Compound  Space group  System  Theory  Magnetization M [μB/atom]
CoNiAl  P3m1  -  PBEsol  0.6
Mg4MnCd3S4Te4  Cm  +4.5% uniaxial strain along [010], other dimensions held  LAK  0.3
CoNi2Ga  P4/mmm  -  PBEsol+SOC  0.5
TiCo5  F-43m  (001)-plane biaxial strain: +2.25%  LDA  1.0